Task: estimate the r2SCAN result for tetragonal Y-Pt-Zn compound Y$_{3}$Pt$_{12}$Zn in P4/mmm.
Answer: cell volume per atom 17 Å³/atom

Task: estimate the r2SCAN+U result for triclinic Ba$_{6}$Co$_{5}$O$_{24}$Si$_{6}$Zn in P1.
Answer: width of the fully spin-polarized energy window below the VBM 0.03 eV and opposite-spin CBM relative to the overall CBM 0.00 eV

Task: estimate the r2SCAN result for monoclinic OS$_{2}$Sr$_{3}$ in C2/c.
Answer: EFG V$_{zz}$ (O) 0.79 ×10²¹ V/m², asymmetry parameter η of the O EFG tensor 0.62, O quadrupolar coupling constant C$_{Q}$ (absolute value) 0.490 MHz, frequency of the uppermost O NQR line 0.138 MHz, EFG V$_{zz}$ (S) -1.41 ×10²¹ V/m² and asymmetry parameter η of the S EFG tensor 0.28

Task: estimate the r2SCAN shifted to the HSE06 gap result for Sr2CuNSe in P4/mmm.
Answer: theoretical onset energy in excess of the band gap E$_{g}$ 0.69 eV, direct absorption onset at α = 10 μm⁻¹ 2.44 eV, direct-transition absorption coefficient α(589 nm) 6.4 per μm and ideal PCE at 0.5 μm absorber thickness (direct transitions only) 14.4 %

Task: estimate the r2SCAN+rVV10 result for monoclinic F$_{2}$GeH$_{4}$N$_{2}$ in C2/m.
Answer: occupation n_1s per H atom 0.4, normalized first moment of the occupied H 1s projected density of states about the VBM -6.13 eV, occupation n_2p per F atom 5.6 and normalized first moment of the occupied F 2p projected density of states about the VBM -3.28 eV

Task: estimate the r2SCAN result for orthorhombic V$_{4}$C$_{3}$ (vanadium carbide) in Cmmm (remark: metallic, and in good metals electrons carry most of the heat).
Answer: κ$_{el}$ at 300 K from the Wiedemann–Franz relation 25 W/(m·K), K/μ 1.53, longitudinal wave speed c$_{L}$ 9.13 km s⁻¹, v$_{t}$ 5.39 km s⁻¹, v$_{m}$ 5.97 km s⁻¹, Debye characteristic temperature 829 K and minimum phonon thermal conductivity 2.4 W/(m·K)

Task: estimate the r2SCAN result for orthorhombic W-Ni-Rh compound WNi$_{3}$Rh$_{4}$ in Pmma.
Answer: plasma energy 3.58 eV, root-mean-square Fermi velocity 2.50 ×10⁵ m/s, resistivity–mean free path product (ρλ) 10.7 ×10⁻¹⁶ Ω m², minimum plasma frequency 3.27 eV, maximum plasma frequency 3.97 eV and electrical resistivity times electron mean free path (ρ·λ) for transport along the best axis 9.18 ×10⁻¹⁶ Ω m²

Task: estimate the r2SCAN+rVV10 shifted to the HSE06 gap result for trigonal CsInBiH (cesium indium bismuth hydride) in P3m1.
Answer: n(0) 3.43, high-frequency dielectric constant 11.7, real part of the complex refractive index at 589 nm 3.10, long-wavelength refractive-index anisotropy 1.383, birefringence (λ = 589 nm) 0.568 and direct absorption onset at α = 1 μm⁻¹ 0.47 eV